Simulation summary

HSE06 hybrid DFT run on Sr2MnCdO2Se2 (Cm) finished: cell volume per atom = 22.4 Å3/atom
SevenNet-l3i5+D3(BJ) (machine-learned potential) run on YScIn2N4 (P4mm), -2% biaxial strain in the (001) plane finished: cell volume per atom = 12.6 Å3/atom